[DFT-PBE] VTa2CN2 (space group Amm2, orthorhombic), (010) surface plane, 9.0 Å slab: workfunction = 4.28 eV
[DFT (r2SCAN)] KRbS3 (space group Cmc21, orthorhombic), (100) surface plane, 14.7 Å slab: electron affinity χ = 3.11 eV
[DFT-PBEsol] ordered NiGe0.5Si0.5, thin (100)-oriented layer, ~9 Å thick, outermost Ge replaced by V: magnetic moment = 0.25 μB/atom
[DFT (LDA)] V2NbB3 (space group I4/mmm, tetragonal): density = 6.142 g/cm^3, ⟨dNN⟩ = 2.109 angstrom, lattice parameter along the a axis = 3.076 angstrom, lattice constant c = 12.98 angstrom, mean V–neighbor distance (6 nearest neighbors) = 2.161 angstrom, mean Nb–neighbor distance (6 nearest neighbors) = 2.194 angstrom
[SevenNet-0 (machine-learned potential)] ordered Mg0.5Zn0.5O (space group P3m1, trigonal), neutral missing O atom (site 2 of 6), pure-element reservoirs, 36-atom supercell: formation energy E_f = 6.62 eV
[DFT-PBEsol] CuPt-ordered In0.5Ga0.5P, (11-20) surface plane, 8.1 Å slab: ionization potential (IP) = 5.27 eV
[WC] InBP2 (space group P3m1), (11-20) surface, 5.5 Å film (remark: doubtful: it includes the strain energy of another functional's geometry): surface energy per unit area = 0.35 J m⁻²
[MACE-MPA-0 (machine-learned potential)] NiCoHfSi2 (space group I-4m2, tetragonal): lowest ω_opt(Γ) (< 0 if imaginary) = 105.4 cm^-1
[DFT-PBE] molybdenum ditelluride, isolated sheet: workfunction = 4.53 eV
[HSE06@PBE] InAlPAs (space group I212121, orthorhombic): computed band gap = 1.98 eV
[AM05] ZrPI (space group P3m1, trigonal), isolated sheet, 2-layer slab (remark: doubtful): ionization potential (IP) = 6.26 eV
[SCAN] Ti3CN2 (space group P21/m, monoclinic): E_f = -1.69 eV/atom
[DFT (LDA)] ordered HfS1.8Se0.2 (space group P3m1, trigonal): computed widest band gap in the vicinity of the Fermi level = 0.293 eV, computed ε(lowest unoccupied) − ε(highest occupied) = 0.293 eV
[DFT-PBEsol] hcp rhenium (remark: doubtful): Fermi velocity averaged over the Fermi surface = 5.146 10⁵ m/s
[hybrid DFT (HSE06)] MoSSe, N substituting for S in a sheet, at an equibiaxial in-plane strain of +1%, 1 of every 12 replaced: computed widest band gap in the vicinity of the Fermi level = 0.911 eV, net spin magnetic moment per cell = 1 μB, largest atomic spin magnetic moment = 0.238 μB
[DFT (r2SCAN)] L12 Ni3Cu: largest atomic spin magnetic moment = 0.607 μB